Task: estimate the HSE06+D3 result for SiBr4 (silicon(IV) bromide) in I-42m (at p = 4 GPa).
Answer: lowest zone-centre optic mode frequency (negative when imaginary) 67.46 cm⁻¹